First-principles data

| Compound | Symmetry | Case | Method | Remark | Result |
|---|---|---|---|---|---|
| Sb/1H-WSe2 free-standing monolayer with two adjacent top-face Se monovacancies (one Sb atom) | - | - | rev-vdW-DF2 on r2SCAN+rVV10 geometries | not checked against measurements | barrier to pass through the sheet from where it lands (from above) 5.63 eV; barrier to pass through the sheet from where it lands (from below) 2.47 eV |
| zinc-blende SiGe | F-43m | vanadium (V, which isn't a vacancy) on Si's site, an ordered alloy, in its lowest form at each charge | HSE | not checked against measurements | change in formation energy at a hydrostatic volume change of -1.5% (charge -1, Fermi level at the valence band top) 58 meV; change in formation energy at a hydrostatic volume change of +1.5% (charge -1, Fermi level at the valence band top) -59 meV; change in formation energy at -2% biaxial strain in the (001) plane (charge -1, Fermi level at the valence band top) -25 meV; change in formation energy at +2% biaxial strain in the (001) plane (charge -1, Fermi level at the valence band top) -294 meV; change in formation energy at -1% strain under uniaxial stress along [110] (charge -1, Fermi level at the valence band top) -51 meV; change in formation energy at +1% strain under uniaxial stress along [110] (charge -1, Fermi level at the valence band top) -69 meV |
| bare W(110) | - | reaction Mo(CO)6 → Mo(CO)5* + CO* at a full inhibitor layer of butyltrihydroxysilane (bound by Si(nBu)(OH)3 → SiC4H11O3* + ½ H2; 5.4 per nm²), less one molecule per cell,, 1.48 nm² cell, gas at 10 Pa | transition-state theory on optB88-vdW//r2SCAN+rVV10 | not checked against measurements; from a constrained structure, not a true saddle; the inhibitors move aside, over an unknown barrier; the reference layer relaxed to a lower form; with estimated vibrations | Arrhenius activation energy of the reaction from the adsorbed state (250 °C) 2.60 eV; log10 of the rate constant of the reaction from the adsorbed state in s⁻¹ (250 °C) -15.0; log10 of the forward rate per site in s⁻¹, ignoring the reverse reaction (250 °C) -21.0 |
| SiI4 adsorbed on amorphous SiO2 with 4.1 OH per nm² | - | coverage 0.69 per nm², intact | ωB97M-V//r2SCAN+rVV10 | the same calculation in r2SCAN+rVV10 missed its lab check; one small patch, and a learned potential made the glass; the surface is metastable, as it has a lower form | adsorption energy (negative if bound) -0.89 eV |
| H2 adsorbed at the bare (110) facet of RuAl | - | not dissociated, surface concentration 1.00E14 cm-2 | rev-vdW-DF2 | the same calculation in r2SCAN+rVV10 missed its lab check; partly dissociated, with a bond stretched by over 18% | adsorption energy (negative if bound) -0.78 eV |
| C2H5* → CH3* + CH2* on Mo(321) | - | - | r2SCAN+rVV10//rev-vdW-DF2 | not checked against measurements | reaction energy (each species adsorbed separately) -0.34 eV |
| clean (0001) facet of Co | - | butanethiol adsorbed, 0.84 nm² supercell, gas pressure 10 Pa | transition-state theory on r2SCAN+rVV10 | - | log10 of the equilibrium fractional coverage by the intact molecule, ignoring reactions (250 °C) 0.0 |
| aqueous conversion of [Zr(C2H5O7P2)(OH)(H2O)4] (dodecahedral, singlet, ligand bound by 3 phosphoryl O, protonated at alcohol O and phosphoryl O) to [Zr(C2H5O7P2)(OH)(H2O)3] (pentagonal bipyramidal, singlet, ligand bound by 3 phosphoryl O, protonated at alcohol O and phosphoryl O) | - | balanced by liquid water; ligand, in any protonation state: 1-hydroxyethane-1,1-diphosphonate | r2SCAN-D4/SMD//B3LYP-D4 with no outer waters | not checked against measurements | standard Gibbs energy change at 25 °C -1.4 kJ/mol |